First-principles data

Task: estimate the r²SCAN+U result for Lu₃BiTi₄O₁₄ (R-3m).
Answer: bulk modulus B 204 GPa

Task: estimate the strained cells' stresses (r²SCAN+rVV10) result for Pb₃GeTe₃S (R3m) (temperature: 300, bands: hse06, carriers: holes, doping: 19).
Answer: AMSET input longitudinal modulus 51 GPa

Q: What does r2SCAN give for ZrTiS₃ (C2/m)?
A: The mean atomic volume is 19 Å³ per atom.

Q: What does r2SCAN give for RbTeO₃ (C2/c)?
A: The density is 5.71 g/cm3, the energy relative to competing phases is 99 meV/atom and the energy of cohesion is 3.62 eV per atom.

Task: estimate the PBEsol result for Ba₄CdSb₃O₁₂ (Im-3m).
Answer: theoretical bandgap 0.0 eV

Task: estimate the r²SCAN+rVV10 result for NbGaSn₂ (I-42d).
Answer: mean atomic volume 22 Å³ per atom

Task: estimate the r2SCAN result for Bi₂Nb₃O₆ (P-62m).
Answer: density 8.23 g/cm3, energy relative to competing phases 288 meV/atom, energy of cohesion 5.72 eV per atom and density of states at the Fermi level 0.30 per eV per atom

Task: estimate the r2SCAN result for KNa₅AlAs₃ (C2/m).
Answer: mean atomic volume 25 Å³ per atom